Simulation summary

[r²SCAN] SrAuSi (P63/mmc) (remark: doubtful): near-Fermi-level density of states (DOS, window half-width ≈ 0.4 eV) = 0.548 states/eV per atom
[r²SCAN] MoPt4 intermetallic (I4/mmm), (110) facet, film thickness 5.8 Å: mean NN distance = 2.689 Å, distance between the top and bottom atomic planes of the slab = 3.779 Å, shortest nearest-neighbor distance = 2.645 Å
[r²SCAN] ordered Hf0.5Ti0.5GeSe4 (I-4): cell volume per atom = 22.2 Å3/atom
[r2SCAN+rVV10] TaW3S7Te (P1), I substituting for S (site 3 of 7), 1 in 14: near-Fermi-level density of states (DOS, window half-width ≈ 0.4 eV) = 0.175 states/eV per atom
[HSE06] La8GeSe7 (I4/mmm), neutral H interstitial, 32-atom supercell: near-Fermi-level density of states (DOS, window half-width ≈ 0.4 eV) = 0.414 states/eV per atom
[HSE06] rubidium cadmium oxide (Rb2CdO2) (Pbcn), (001) facet, film thickness 9.4 Å: calculated smallest direct gap = 2.380 eV
[r²SCAN] barium copper hafnium selenide (BaCu2HfSe4) (I222): m_e* = 0.55 m₀
[r²SCAN] wolframite-type InTaO4, Ge substituting for In, site fraction 1/4: energy of substitution = 2.55 eV